Calculated properties

At the r²SCAN+rVV10 level, Fm-3m Ni(100) on R-3m NiCl2(0001) shows a shortest distance across of 2.29 Å and an interface dipole of -0.0533 eV.
According to r²SCAN+rVV10, Pm-3m YPd3(110) on P-3m1 CaMg2Bi2(0001) has a shortest distance across of 2.61 Å.
According to r²SCAN+rVV10, rhombohedral Bi(0001) grown on trigonal SrMg2As2(0001), lattice match 2 has a shortest distance across of 3.08 Å and an interface dipole of 0.377 eV.
According to r²SCAN+rVV10, Fm-3m Ag(100) on Fm-3m SrS(100) has a shortest distance across of 2.79 Å and an interface dipole of 1.54 eV.
According to r²SCAN+rVV10, Pmmn RuB2(110) on Fm-3m LiH(100) has a shortest distance across of 1.26 Å and an interface dipole of 2.28 eV.
According to r²SCAN+rVV10, orthorhombic Y3Ge5(010) grown on trigonal CaCd2P2(0001) has a shortest distance across of 2.42 Å and an interface dipole of 0.292 eV.
According to r²SCAN+rVV10, cubic Al(100) grown on tetragonal SrHCl(001) has a shortest distance across of 3.29 Å and an interface dipole of 0.0358 eV.
At the r²SCAN+rVV10 level, cubic Cu(111) grown on trigonal SrMg2Sb2(0001), lattice match 2 shows a shortest distance across of 2.46 Å and an interface dipole of 1.60 eV.
At the r²SCAN+rVV10 level, rhombohedral Y2C(0001) grown on hexagonal InN(0001)A shows a shortest distance across of 2.16 Å and an interface dipole of -1.08 eV.
At the r²SCAN+rVV10 level, cubic LaRu2(110) grown on cubic SiGe(110) shows a shortest distance across of 2.35 Å and an interface dipole of -1.78 eV.
According to r²SCAN+rVV10, Im-3m Mo(100) on R-3m Ba3As2O8(01-12) has a shortest distance across of 2.11 Å and an interface dipole of 1.65 eV.
According to r²SCAN+rVV10, monoclinic NbAs2(20-1) grown on trigonal CaMg2N2(10-11) has a shortest distance across of 2.64 Å and an interface dipole of 1.80 eV.
According to r²SCAN+rVV10, cubic YPt2(111) grown on trigonal AlPO4(0001) has a shortest distance across of 2.16 Å and an interface dipole of -2.17 eV.
According to r²SCAN+rVV10, TiSi2(010) (Cmcm) grown on orthorhombic HfGe2(010) has a shortest distance across of 2.44 Å.
According to r²SCAN+rVV10, orthorhombic Cr3C2(001) grown on orthorhombic La2TiO5(100) has a shortest distance across of 1.78 Å and an interface dipole of 2.15 eV.
According to r²SCAN+rVV10, orthorhombic CoB(110) grown on orthorhombic SrZrO3(010) has a shortest distance across of 1.42 Å and an interface dipole of 2.06 eV.
At the r²SCAN+rVV10 level, cubic ScN(100) grown on cubic Si(100), lattice match 3 shows a shortest distance across of 1.80 Å and an interface dipole of -1.82 eV.
At the r²SCAN+rVV10 level, cubic MgCu2(100) grown on monoclinic NdS2(100) shows a shortest distance across of 2.25 Å and an interface dipole of -0.350 eV.
At the r²SCAN+rVV10 level, orthorhombic ScGe2(010) grown on trigonal CaMg2N2(10-11) shows a shortest distance across of 1.87 Å and an interface dipole of 2.05 eV.
At the r²SCAN+rVV10 level, hexagonal Pd2Si(10-10) grown on orthorhombic Ag2GeS3(100) shows a shortest distance across of 2.51 Å and an interface dipole of -0.339 eV.
According to r²SCAN+rVV10, cubic Ag(100) grown on tetragonal ZnGa2Te4(100) has a shortest distance across of 2.70 Å and an interface dipole of -0.720 eV.
According to r²SCAN+rVV10, Fm-3m Ag(100) on P-42m AgIn5Se8(001) has a shortest distance across of 2.73 Å and an interface dipole of -0.358 eV.
According to r²SCAN+rVV10, P63/mmc Be(10-10) on I4/mmm Ca4As2O(001), fit 2 has a shortest distance across of 2.41 Å and an interface dipole of 1.78 eV.
According to r²SCAN+rVV10, P63/mmc Tm(10-10) on C2/c PrNbO4(010) has a shortest distance across of 2.12 Å and an interface dipole of 0.453 eV.